First-principles data

Task: estimate the r2SCAN+rVV10 result for La2NiSi3 (Pmm2) (on the lattice of Sr2NiSi3).
Answer: density of states N(E) averaged over approximately E_F ± 0.2 eV 0.574 states/eV per atom

Q: What does PET-MAD-S 1.6 (machine-learned potential) give for In4Se5S (Pm)?
A: The volume per atom is 27.0 A^3/atom.

Task: estimate the PBEsol result for Sc2OS (R-3m).
Answer: stiffness matrix element C13 91.08 GPa, stiffness matrix element C33 231.1 GPa, stiffness matrix element C44 103.2 GPa, ħω_p (directional average) 1.702 eV, unscreened plasma energy in the basal plane 1.902 eV and ρ_0λ averaged over transport directions 58.31 10⁻¹⁶ Ω m²

Q: What does PBEsol+D3 give for InAl2As2P (P3m1)?
A: The volume per atom is 23.6 A^3/atom.